Computed values

Mg2IrAl3 (space group R-3m), neutral H at an interstitial site, 24-atom cell, from the pure elements by MS-PBEl (remark: doubtful: it includes the strain energy of another functional's geometry) => E_form 0.5 eV
Mn7P4 (space group P-6m2), neutral C at an interstitial site, 33-atom cell, P-rich by GGA-PBEsol => E_form 1.6 eV
AuAgIn (space group P3m1), neutral vacancy on the Au sublattice (site 4 of 4), 48-atom cell, from the pure elements by GGA-PBEsol => E_form 0.4 eV
NiGa2Al (space group P21/m), neutral Al vacancy, 24-atom cell, from the pure elements by r2SCAN-L (remark: doubtful: it includes the strain energy of another functional's geometry) => E_form 0.6 eV
Ca3TlN (space group Pm-3m), neutral Ca-on-Tl antisite, 40-atom cell, from the pure elements by rMS-RPBEl (remark: doubtful: it includes the strain energy of another functional's geometry) => E_form 2.0 eV
Sr2AuAl7 (space group P4mm), neutral Au interstitial, 40-atom cell, from the pure elements by optB88-vdW (remark: doubtful: it includes the strain energy of another functional's geometry) => E_form 1.2 eV
RhIn2S4 (space group Imma), neutral vacancy on the In sublattice (4-fold site), 28-atom cell, from the pure elements by WC (remark: doubtful: it includes the strain energy of another functional's geometry) => E_form 0.9 eV
Sr4Zn3Ga (space group Pmm2), neutral vacancy on the Zn sublattice (site 3 of 3), 32-atom cell, from the pure elements by BEEF-vdW (remark: doubtful: it includes the strain energy of another functional's geometry) => E_form 0.7 eV
SrRhGe3 (space group I4mm), neutral vacancy on the Sr sublattice, 25-atom cell, from the pure elements by PET-OMat-S (machine-learned potential) => E_form 3.3 eV
AgCuSbS4 (space group Imma), neutral Cu-on-Sb antisite, 28-atom cell, from the pure elements by GGA-PBEsol => E_form 1.2 eV
Ga8P7As (space group P3m1), neutral P vacancy (site 6 of 7), 48-atom cell, from the pure elements by r2SCAN meta-GGA (remark: doubtful) => E_form 3.9 eV
MgCd2Zn3Se6 (space group P3m1), neutral vacancy on the Cd sublattice (site 2 of 2), 36-atom cell, from the pure elements by rMS-RPBEl (remark: doubtful: it includes the strain energy of another functional's geometry) => E_form 3.0 eV
Sc2ZrGa9 (space group P4/mmm), neutral B at an interstitial site, 48-atom cell, from the pure elements by GGA-PBEsol => E_form 2.0 eV
Sr2Zn3InAl4 (space group P-4m2), neutral vacancy on the Al sublattice (site 2 of 3), 30-atom cell, from the pure elements by HSE06 hybrid DFT (remark: doubtful: it includes the strain energy of another functional's geometry) => E_form 1.4 eV
Zr2InSn (space group P4/mmm), neutral vacancy on the Sn sublattice, 32-atom cell, from the pure elements by PET-OMAD-S (machine-learned potential) => E_form 2.5 eV
MnFe6CoB4 (space group Cmm2), neutral C at an interstitial site, 36-atom cell, from the pure elements by HSE06 hybrid DFT (remark: doubtful: it includes the strain energy of another functional's geometry) => E_form 3.7 eV
HBiSe2O6, neutral vacancy on the O sublattice (site 5 of 6) in a sheet, 30-atom cell, from the pure elements by GGA-PBEsol => E_form 2.3 eV
AgCuIn4 (space group Fmmm), neutral Ag interstitial, 24-atom cell, from the pure elements by AM05 (remark: doubtful: it includes the strain energy of another functional's geometry) => E_form 0.4 eV
PtAgCu6 (space group P4/mmm), neutral Pt-on-Ag antisite, 32-atom cell, from the pure elements by PET-MAD-S 1.6 (machine-learned potential) => E_form -1.0 eV
RbK2SbBr6 (space group R3), neutral vacancy on the Sb sublattice, 40-atom cell, from the pure elements by r2SCAN+D3(BJ) => E_form 5.1 eV
Ca2BiAs (space group P4/mmm), neutral Bi vacancy, 32-atom cell, from the pure elements by DFT-LDA (remark: doubtful: it includes the strain energy of another functional's geometry) => E_form 1.4 eV
Co4Ni3Ag (space group P2/m), neutral antisite Ni on the Ag sublattice, 32-atom cell, from the pure elements by r2SCAN+rVV10 => E_form -1.2 eV
CdSn3Se4 (space group R-3m), neutral vacancy on the Se sublattice (next to 3 Cd and 3 Sn), 32-atom cell, from the pure elements by HSE06 hybrid DFT (remark: doubtful: it includes the strain energy of another functional's geometry) => E_form 2.3 eV
Nb4InGaB2 (space group P-6m2), neutral Ga-on-In antisite, 32-atom cell, from the pure elements by PET-OMat-S (machine-learned potential) => E_form -0.2 eV
Ca2SnS4 (space group Ama2), neutral antisite Sn on the Ca sublattice (8-fold site), 28-atom cell, from the pure elements by PET-MAD-S 1.6+D3(BJ) (machine-learned potential) => E_form 4.3 eV
Hf2WSi3C6 (space group P3m1), neutral vacancy on the C sublattice (site 3 of 6), 36-atom cell, from the pure elements by PET-OMAD-S (machine-learned potential) => E_form 0.7 eV
MgCd2ZnO4 (space group P2/m), neutral vacancy on the O sublattice (next to 3 Cd, 1 Mg and 2 Zn), 32-atom cell, from the pure elements by r2SCAN meta-GGA => E_form 3.6 eV
MnNiSTe (space group R3m), neutral antisite Mn on the Te sublattice, 28-atom cell, from the pure elements by r2SCAN meta-GGA (remark: doubtful: it includes the strain energy of another functional's geometry) => E_form 1.4 eV
Pd6AuSn12 (space group R-3), neutral Au interstitial, 38-atom cell, from the pure elements by HSE06 hybrid DFT (remark: doubtful: it includes the strain energy of another functional's geometry) => E_form -1.5 eV
Hf2Ti2S5Se3 (space group Pm), neutral vacancy on the S sublattice (site 4 of 5), 24-atom cell, from the pure elements by HSE06+D3(BJ) (remark: doubtful: it includes the strain energy of another functional's geometry) => E_form 4.5 eV
TiMo3S7Se (space group Pm), neutral vacancy on the Mo sublattice (next to 4 S and 2 Se), 24-atom cell, from the pure elements by HSE06+D3(BJ) (remark: doubtful: it includes the strain energy of another functional's geometry) => E_form 6.5 eV
W2MoN3 (space group P-6m2), neutral vacancy on the Mo sublattice, 24-atom cell, from the pure elements by r2SCAN meta-GGA (remark: doubtful: it includes the strain energy of another functional's geometry) => E_form -1.6 eV